First-principles data

oxygen at the Σ5 (001) twist grain boundary in body-centered cubic molybdenum, A = 0.99 nm² per solute / RPBE (remark: only its sign in r2SCAN was checked against measurements) / Rice-Wang change in the work of separation per solute atom (negative if embrittling) (solute left where the cleavage finds it) -1.16 eV
gaseous aluminium tribromide (AlBr3), Al atom (bonded to 3 Br), free molecule / PBEsol ΔSCF on r2SCAN+rVV10 geometries (remark: its lab check passed, but lacked some of these elements; its calibration, in a metal, may not carry over) / core-level Al 2p3/2 binding energy (from the vacuum level, calibrated to one measured line) 82.05 eV
one Ni atom filling a monovacancy 5.2 Å beneath the Rh(110) surface / RPBE on rescaled rev-vdW-DF2 geometries (remark: the same calculation in rev-vdW-DF2 missed its lab check on pure metals) / substitution energy (Ni taken from ferromagnetic solid Ni, Rh returned to solid Rh) 0.12 eV
TiN(111), with a full layer of O in the places of the next N, after adsorbing 9.7 Cl per nm², reaction Cl(g) → Cl(surface), 0.93 nm² supercell / r2SCAN+rVV10 (remark: not checked against measurements; a rebuilt layer, which a real surface needn't reach) / mean reaction energy (from zero up to this coverage) -2.88 eV